First-principles data

crystal & space group & system & theory & mean atomic volume [Å³/atom] \\
\hline
Zn2TiGeO6 & R3 & - & MACE-MPA-0+D3(BJ) (machine-learned potential) & 10.3 \\
Mn-Co-Ni compound MnCoNi₆ & P4/mmm & +1% uniaxial strain along [001] & MACE-MPA-0 (machine-learned potential) & 11.3 \\
Li-Mg compound LiMg & P6̄m2 & -1.5% biaxial strain in the (10-10) plane & GGA-PBE & 20.8 \\
NbW₂MoSe₈ (niobium tungsten molybdenum selenide) & Pmm2 & -3% uniaxial strain along [001] & PBE+D3(BJ) & 19.7 \\